DFT results

Within BEEF-vdW on rescaled rev-vdW-DF2 geometries, In in place of one Al atom in the top plane of the Al-terminated Al3Ti(110) surface (remark: the same calculation in rev-vdW-DF2 missed its lab check on pure metals) is found to have a substitution energy E_sub with InH₃ gas minus 3/2 H₂ as the In reservoir and solid Al as the Al reservoir of -2.00 eV and an impurity segregation energy, E(this site) − E(same site type 5.4 Å deep) of -0.93 eV. Within RPBE on rescaled rev-vdW-DF2 geometries, Si occupying a single Pt vacancy 1.0 Å below the PtSi(011) surface with Si termination (off-site relaxation of Si, indices for a cell with b < a < c) (remark: the same calculation in rev-vdW-DF2 missed its lab check on pure metals) is found to have a Si_Pt defect formation energy with chemical potentials from solid Si and solid Pt of 2.22 eV and an impurity segregation energy, E(this site) − E(same site type 4.0 Å deep) of -0.50 eV. Within RPBE on rescaled rev-vdW-DF2 geometries, S in place of one Ta atom 0.8 Å below the Si-terminated TaSi2(10-12) surface (S relaxes off the site) (remark: the same calculation in rev-vdW-DF2 missed its lab check on pure metals; metastable, as the impurity lies lower away from the site) is found to have a S_Ta defect formation energy with chemical potentials from gas-phase H₂S minus H₂ for S and the elemental solid for Ta of 1.52 eV and an impurity segregation energy, E(this site) − E(same site type 4.2 Å deep) of -2.92 eV. a single bromine solute atom on a substitutional site 4.4 Å below the (110) surface of tungsten was studied in RPBE on rescaled rev-vdW-DF2 geometries (remark: the same calculation in rev-vdW-DF2 missed its lab check on pure metals), where its formation energy of substitutional Br on the W site relative to HBr(g) − 1/2 H₂(g) and W(s) equals 5.50 eV. Within r2SCAN+rVV10 on rescaled rev-vdW-DF2 geometries, Ni in place of one Si atom in the top plane of the Si-terminated tetragonal MoSi2(112) surface (Ni relaxes off the site) (remark: the same calculation in rev-vdW-DF2 missed its lab check on pure metals) is found to have an energy of substituting an atom from ferromagnetic solid nickel for silicon, with the removed atom going to solid silicon of 0.88 eV and an impurity segregation energy, E(this site) − E(same site type 4.4 Å deep) of -1.01 eV. Within RPBE on rescaled rev-vdW-DF2 geometries, O_Al in NiAl(100) (Al termination, depth 5.7 Å) (O moves off-site on relaxation) (remark: the same calculation in rev-vdW-DF2 missed its lab check on pure metals; the clean slab may be magnetic) is found to have an O_Al defect formation energy with chemical potentials from gas-phase H₂O minus H₂ for O and the elemental solid for Al of 3.99 eV. Hf in place of one Ta atom in the top plane of the Ta(110) surface was studied in BEEF-vdW on rescaled rev-vdW-DF2 geometries (remark: the same calculation in rev-vdW-DF2 missed its lab check on pure metals), where its Hf_Ta defect formation energy with chemical potentials from solid Hf and solid Ta equals -0.23 eV and its impurity segregation energy, E(this site) − E(same site type 4.6 Å deep) equals -0.63 eV. substitutional P at the Cu site 3.5 Å below the Al-terminated θ-CuAl₂(001) surface was studied in r2SCAN+rVV10 on rescaled rev-vdW-DF2 geometries (remark: the same calculation in rev-vdW-DF2 missed its lab check on pure metals), where its substitution energy E_sub with PH₃ gas minus 3/2 H₂ as the P reservoir and solid Cu as the Cu reservoir equals 1.16 eV.